| compound | space group | functional | remark | density of states within about 0.4 eV of the Fermi level [states/eV per atom] |
|---|---|---|---|---|
| RuPt7Al8 intermetallic | #221 | v2-sregTM | doubtful | 0.397 |